First-principles data

4H-silver iodide, sheet, 3 layers / HISS / electron affinity: 3.52 eV
In₅PAs₂Sb₂ (100) surface [Imm2, #44], 4.4 Å film / DFT (PBEsol) / electron affinity: 3.66 eV